FeB-type ThSi; GGA-PBEsol; net magnetic moment μ 0.0 μB per atom
wurtzite LiCl; the RPA on formation and cohesion (on r2SCAN's orbitals); cohesive energy in the random-phase approximation 3.39 eV per atom; formation energy from exact exchange plus RPA correlation (EXX+RPA) -2.09 eV per atom [lab value: LiCl (Fm-3m): formation enthalpy = -408.27 kJ/mol (powder, 298.15 K, solution calorimetry); LiCl (NaCl type, Fm-3m): cohesive energy = 3.58 eV per atom]
V3AsN (Cmcm); r²SCAN; density 6.62 g/cc; ΔE vs. competing phases 61 meV/atom; atomization energy per atom 5.19 eV per atom; Fermi-level density of states 0.60 per eV per atom
KLiS (P4/nmm); r²SCAN; enthalpy of formation -1.4 eV per atom